{"compound": "tetragonal Zn₂SiO₄", "space_group": "I4̄2d, tetragonal", "system": "In dopant on a Si site (In_Si), 1 in 4", "method": "DFT (PBEsol)", "a [Å]": 7.053, "cell length c [Å]": 6.675, "average bond length at the dopant site (4 nearest neighbors) [Å]": 2.028, "volume change per atom [%]": 4.809}
{"compound": "monoclinic ordered W₀.₅Mo₀.₅Si₂", "space_group": "P2₁/m, monoclinic", "system": "Bi dopant on a Si site (Bi_Si) (next to 3 Mo, 5 Si and 2 W), 12.5% Bi", "method": "DFT (PBEsol)", "average DOS within approximately ±0.4 eV of the Fermi level [states/eV per atom]": 0.244}
{"compound": "tetragonal MgC₂", "space_group": "I4/mmm, tetragonal", "method": "HSE06@PBE", "calculated maximum gap around the Fermi energy [eV]": 2.910, "calculated electronic gap between occupied and empty levels [eV]": 2.910}
{"compound": "2H-SiC", "space_group": "P6₃mc, hexagonal", "system": "(101̄0)-oriented surface, 5.3 Å film, hydrogen-capped", "method": "PBE+D3", "remark": "doubtful: it includes the strain energy of another functional's geometry", "excess energy per unit surface area vs. the bulk and free H₂ molecules [J/m²]": 0.058}
{"compound": "Ge4Si", "space_group": "C2/m", "system": "As substituting for Si, 25% As", "method": "DFT (PBEsol)", "calculated electronic gap between occupied and empty levels [eV]": 0.000}
{"compound": "B20 NiSi", "system": "In dopant on a Si site (In_Si), 6.25% In", "method": "DFT-LDA", "average DOS within approximately ±0.4 eV of the Fermi level [states/eV per atom]": 0.377}
{"compound": "β-Sn", "space_group": "I41/amd", "system": "(110) surface, 4.2 Å film", "experiment": "Sn (I41/amd): mean surface energy 0.68 J/m² (polycrystal)", "method": "DFT (PBE)", "surface formation energy [J/m²]": 0.4}
{"compound": "Sn₂ZnO₃", "system": "sheet", "method": "hybrid DFT (HSE06)", "ionization potential (IP) [eV]": 5.8}
{"compound": "LiPd7", "space_group": "Fm-3m", "system": "neutral Pd vacancy (next to 12 Pd), 32-atom cell, Pd-rich", "method": "PET-OMAD-S (machine-learned potential)", "ΔE_f [eV]": 1.8}
{"compound": "orthorhombic ordered Ta₀.₅Nb₀.₅P", "space_group": "Imm2, orthorhombic", "system": "(100)-oriented surface, 5.0 Å film", "method": "PET-MAD-S 1.6 (machine-learned potential)", "surface formation energy [J/m²]": 2.8}
{"compound": "tetragonal GeSi₂", "space_group": "I4̄m2, tetragonal", "method": "PET-OMAD-S (machine-learned potential)", "average volume per atom [Å³ per atom]": 21}
{"compound": "rhombohedral ordered Mg₀.₅Cd₀.₅S", "space_group": "R3m, rhombohedral", "system": "Cl dopant on a S site (Cl_S) (next to 1 Cd and 3 Mg), 1 in 14", "method": "PBE+D3(BJ)", "remark": "doubtful: it includes the strain energy of another functional's geometry", "substitution energy [eV]": 1.2}